First-principles data

[r2SCAN+rVV10 shifted to the HSE06 gap] Sr2CeHfAs4 [P2/m]: computed offset of the absorption onset above the band gap = 0.31 eV, direct absorption edge (α = 10 μm⁻¹) = 1.03 eV, direct absorption coefficient at 589 nm = 43 per μm, ideal solar cell efficiency for a 0.5 μm thick absorber with direct absorption only = 8.2 %